Simulation summary

r2SCAN meta-GGA gives F on O's site next to La on Zr's site in monoclinic ZrO2 [P21/c] (charge 0, on the O site with 3 Zr at 2.05 to 2.16 Å) (remark: such values missed their lab check, which had only other elements) a Zr 3d XPS binding energy shift from the pristine host (initial-state approximation, one atom 2.7 Å away from the defect center) of 0.08 eV, a Zr 3d XPS binding energy shift from the pristine host (initial-state approximation, one atom 2.8 Å away from the defect center) of 0.27 eV and a Zr 3d XPS binding energy shift from the pristine host (initial-state approximation, one atom 3.7 Å away from the defect center) of -0.17 eV.